DFT results

With r2SCAN, we obtain for the (10-17) surface of Zr2CO in R-3m, #166 a γ_surf of 1.8 J/m2.
Calculations on the (111) surface of Ho2Ge2O7 in Fd-3m with r2SCAN (remark: may be polar) yield a γ_surf of 1.8 J/m2.
Calculations on the (001) surface of MnIn23As8Se23Br in Cm, #8 with r2SCAN+rVV10 (remark: may be polar) yield a γ_surf of 0.6 J/m2.
Calculations on the (110) surface of K2NiF4-type dicalcium silicate with r2SCAN yield a γ_surf of 1.2 J/m2.